Simulation summary

Crystal, Space group, System, Theory, Remark, Result
chalcopyrite As2BeSi, "I-42d, tetragonal", H_i center, the study of a defect in HSE06 (with r2SCAN's lattice and size correction), -, "depth of the defect donor level from the conduction band edge (HSE06 hybrid functional) 0.75 eV; E_A − E_VBM of the defect (HSE06) 0.89 eV; deepest defect energy level above the VBM or below the CBM, whichever is closer (DFT-HSE06) 0.75 eV; formation energy of interstitial H⁺ at the valence band maximum (HSE06, relative to H2 gas) 1.30 eV"
La3NdO6, "Ia-3, cubic", v_O center, the study of a defect in HSE06 (with r2SCAN's lattice and size correction), 4f levels left out, depth of the defect donor level from the conduction band edge (HSE06 hybrid functional) 0.67 eV; depth of the deepest anion vacancy level from the nearest band edge (HSE06) 1.76 eV
vacancy-ordered double perovskite Cs2I6Pt, -, H_i center, the study of a defect in HSE06 (with r2SCAN's lattice and size correction), -, "depth of the defect donor level from the conduction band edge (HSE06 hybrid functional) 0.78 eV; E_A − E_VBM of the defect (HSE06) 0.63 eV; deepest defect energy level above the VBM or below the CBM, whichever is closer (DFT-HSE06) 0.63 eV; formation energy of interstitial H⁺ at the valence band maximum (HSE06, relative to H2 gas) 0.80 eV"
InLaO6Te, "P-31c, trigonal", v_O center, the study of a defect in HSE06 (with r2SCAN's lattice and size correction), -, depth of the defect donor level from the conduction band edge (HSE06 hybrid functional) 2.55 eV; depth of the deepest anion vacancy level from the nearest band edge (HSE06) 2.27 eV
Cl2O2W, "Cc, monoclinic", F_O center, the study of a defect in HSE06 (with r2SCAN+rVV10's lattice and size correction), -, "depth of the defect donor level from the conduction band edge (HSE06 hybrid functional) 0.88 eV; deepest defect energy level above the VBM or below the CBM, whichever is closer (DFT-HSE06) 0.88 eV"
LiNbO2, "P6_3/mmc, hexagonal", H_i center, the study of a defect in HSE06 (with r2SCAN's lattice and size correction), -, "depth of the defect donor level from the conduction band edge (HSE06 hybrid functional) 0.80 eV; E_A − E_VBM of the defect (HSE06) 1.95 eV; deepest defect energy level above the VBM or below the CBM, whichever is closer (DFT-HSE06) 0.80 eV; formation energy of interstitial H⁺ at the valence band maximum (HSE06, relative to H2 gas) 1.79 eV"
wurtzite AlP, "P6_3mc, hexagonal", Si_P center, the study of a defect in HSE06 (with r2SCAN+rVV10's lattice and size correction), -, "depth of the defect donor level from the conduction band edge (HSE06 hybrid functional) 2.65 eV; E_A − E_VBM of the defect (HSE06) 0.76 eV; deepest defect energy level above the VBM or below the CBM, whichever is closer (DFT-HSE06) 0.76 eV"
AlCuHgSe3, "C222_1, orthorhombic", H_i center, the study of a defect in HSE06 (with r2SCAN+rVV10's lattice and size correction), -, "depth of the defect donor level from the conduction band edge (HSE06 hybrid functional) 0.23 eV; E_A − E_VBM of the defect (HSE06) 1.06 eV; deepest defect energy level above the VBM or below the CBM, whichever is closer (DFT-HSE06) 0.23 eV"
Hg9S11Sr3Te, "P1, triclinic", v_S center, the study of a defect in HSE06 (with r2SCAN+rVV10's lattice and size correction), -, depth of the defect donor level from the conduction band edge (HSE06 hybrid functional) 1.97 eV; E_A − E_VBM of the defect (HSE06) 1.95 eV; depth of the deepest anion vacancy level from the nearest band edge (HSE06) 0.36 eV
HgInKRb2S3Te, "P2_1/c, monoclinic", v_S center, the study of a defect in HSE06 (with r2SCAN's lattice and size correction), -, depth of the defect donor level from the conduction band edge (HSE06 hybrid functional) 1.90 eV; E_A − E_VBM of the defect (HSE06) 2.28 eV; depth of the deepest anion vacancy level from the nearest band edge (HSE06) 0.54 eV
GeSe2, "P2_1/c, monoclinic", v_Se center, the study of a defect in HSE06 (with r2SCAN+rVV10's lattice and size correction), -, depth of the defect donor level from the conduction band edge (HSE06 hybrid functional) 1.96 eV; E_A − E_VBM of the defect (HSE06) 1.89 eV; depth of the deepest anion vacancy level from the nearest band edge (HSE06) 0.31 eV
YHf2VO8, I-42m, Hf on Y's site, the study of a defect in HSE06 (on r2SCAN's structures), -, "depth of the defect donor level from the conduction band edge (HSE06 hybrid functional) 1.48 eV; deepest defect energy level above the VBM or below the CBM, whichever is closer (DFT-HSE06) 1.48 eV"
Cu2HfI6, "P1, triclinic", v_I center, the study of a defect in HSE06 (with r2SCAN+rVV10's lattice and size correction), -, depth of the defect donor level from the conduction band edge (HSE06 hybrid functional) 0.60 eV; E_A − E_VBM of the defect (HSE06) 2.23 eV; depth of the deepest I vacancy level from the nearest band edge (HSE06) 0.60 eV
Ba7IKO16TeV4, "P1, triclinic", N_O center, the study of a defect in HSE06 (with r2SCAN's lattice and size correction), -, "depth of the defect donor level from the conduction band edge (HSE06 hybrid functional) 2.32 eV; E_A − E_VBM of the defect (HSE06) 1.15 eV; deepest defect energy level above the VBM or below the CBM, whichever is closer (DFT-HSE06) 1.15 eV"
BeCu2SiTe4, "I-4, tetragonal", H_i center, the study of a defect in HSE06 (with r2SCAN's lattice and size correction), -, "depth of the defect donor level from the conduction band edge (HSE06 hybrid functional) 0.99 eV; E_A − E_VBM of the defect (HSE06) 0.46 eV; deepest defect energy level above the VBM or below the CBM, whichever is closer (DFT-HSE06) 0.46 eV; formation energy of interstitial H⁺ at the valence band maximum (HSE06, relative to H2 gas) 1.52 eV"
BeLiSb, "F-43m, cubic", H_i center, the study of a defect in HSE06 (with r2SCAN's lattice and size correction), -, "depth of the defect donor level from the conduction band edge (HSE06 hybrid functional) 1.31 eV; E_A − E_VBM of the defect (HSE06) 0.22 eV; deepest defect energy level above the VBM or below the CBM, whichever is closer (DFT-HSE06) 0.22 eV; formation energy of interstitial H⁺ at the valence band maximum (HSE06, relative to H2 gas) 1.89 eV"
ordered LiMg0.3Zn0.7N, "Pmn2_1, orthorhombic", v_N center, a hydrogen-like model (on r2SCAN's band mass), a hydrogen-like estimate, depth of the defect donor level from the conduction band edge (HSE06 hybrid functional) 0.02 eV
Al8GaN9, "P3m1, trigonal", v_N center, the study of a defect in HSE06 (on r2SCAN's structures), -, depth of the defect donor level from the conduction band edge (HSE06 hybrid functional) 1.53 eV; E_A − E_VBM of the defect (HSE06) 4.00 eV; depth of the deepest anion vacancy level from the nearest band edge (HSE06) 1.53 eV
Al2GeN4Zn, "I-42m, tetragonal", Ni_Ge center, the study of a defect in HSE06 (with r2SCAN's lattice and size correction), -, "depth of the defect donor level from the conduction band edge (HSE06 hybrid functional) 3.61 eV; E_A − E_VBM of the defect (HSE06) 1.26 eV; deepest defect energy level above the VBM or below the CBM, whichever is closer (DFT-HSE06) 1.26 eV"
ClIn, "Cmcm, orthorhombic", H_i center, the study of a defect in HSE06 (with r2SCAN+rVV10's lattice and size correction), -, "depth of the defect donor level from the conduction band edge (HSE06 hybrid functional) 0.76 eV; E_A − E_VBM of the defect (HSE06) 0.68 eV; deepest defect energy level above the VBM or below the CBM, whichever is closer (DFT-HSE06) 0.68 eV; formation energy of interstitial H⁺ at the valence band maximum (HSE06, relative to H2 gas) 0.98 eV"
GaTeI, Pnma, Sb on Te's site, the study of a defect in HSE06 (with r2SCAN+rVV10's lattice and size correction), -, "depth of the defect donor level from the conduction band edge (HSE06 hybrid functional) 1.97 eV; E_A − E_VBM of the defect (HSE06) 0.70 eV; deepest defect energy level above the VBM or below the CBM, whichever is closer (DFT-HSE06) 0.70 eV"
GaSbSi3, "Cc, monoclinic", H_i center, the study of a defect in HSE06 (with r2SCAN+rVV10's lattice and size correction), -, "depth of the defect donor level from the conduction band edge (HSE06 hybrid functional) 0.44 eV; E_A − E_VBM of the defect (HSE06) 0.46 eV; deepest defect energy level above the VBM or below the CBM, whichever is closer (DFT-HSE06) 0.44 eV; formation energy of interstitial H⁺ at the valence band maximum (HSE06, relative to H2 gas) 1.24 eV"
Ag2F2SSeSr2, "P4mm, tetragonal", O_F center, the study of a defect in HSE06 (with r2SCAN's lattice and size correction), -, "depth of the defect donor level from the conduction band edge (HSE06 hybrid functional) 1.86 eV; E_A − E_VBM of the defect (HSE06) 0.29 eV; deepest defect energy level above the VBM or below the CBM, whichever is closer (DFT-HSE06) 0.29 eV"
O7P2Zn2, "C2/c, monoclinic", N_O center, the study of a defect in HSE06 (with r2SCAN's lattice and size correction), -, "depth of the defect donor level from the conduction band edge (HSE06 hybrid functional) 4.96 eV; E_A − E_VBM of the defect (HSE06) 1.75 eV; deepest defect energy level above the VBM or below the CBM, whichever is closer (DFT-HSE06) 1.75 eV"